Compound; Space group; Case; Functional; Remark; Isotropic part of the ²⁹Si hyperfine tensor [MHz]; b(²⁹Si) (A∥ = a + 2b) [MHz]
diamond cubic silicon; -; interstitial Mn atom adjacent to a substitutional B atom, charge 0, spin 2, about Cs symmetry, nucleus: Si with 1 B at 2.08 Å and 3 Si at 2.39 Å, 4.32 Å from the atom with the most spin; PBEsol on HSE06 geometries; the isotropic part lacks core polarization; -10.5; -0.83
4H-silicon carbide; P6₃mc; vacancy on the Si sublattice adjacent to a vacancy on the C sublattice, 4H polytype, charge -1, spin 1/2, on the quasi-cubic site of C and the quasi-cubic site of Si, about Cs symmetry, nucleus: Si with 4 C at 1.81 to 1.91 Å, 3.67 Å from the atom with the most spin, mean of 2 alike; PBEsol on HSE06 geometries; "a mean over unlike nuclei or directions; the isotropic part lacks core polarization"; 5.76; -0.16
alpha-quartz SiO2; P3221; Au on Si's site, charge 0, spin 1/2, about C1 symmetry, nucleus: Si with 4 O at 1.60 to 1.65 Å, 4.81 Å from the atom with the most spin; hybrid DFT (HSE06); the isotropic part lacks core polarization; 14.7; -0.38
beta-Si3N4; P63/m; Ti on Si's site next to interstitial H, charge 0, spin 1/2, about Cs symmetry, nucleus: Si with 4 N at 1.73 to 1.74 Å, 4.64 Å from the atom with the most spin; r²SCAN on HSE06 geometries; the isotropic part lacks core polarization; -7.74; -0.54